Calculated properties

When Os(Ga) in wurtzite gallium nitride (charge +2, spin 1/2, about Cs symmetry, nucleus: Os with 4 N at 1.88 to 1.96 Å, part of the defect and with the most spin) is calculated with HSE06 hybrid DFT (remark: transition-metal guests' couplings missed their lab check; much of the isotropic part may be the PAW potential's error; the PAW potential made test molecules' isotropic parts too large; the orbital term is left out, and may be large; the isotropic part lacks core polarization; in a test radical the isotropic part was over 25% off the all-electron value), the A_iso(¹⁸⁹Os) is -227 MHz.